Calculated properties

At the GGA-PBEsol level, CsNaH4N2 (Pm) shows a mean distance from the Na site to its 5 nearest neighbours of 2.369 Å.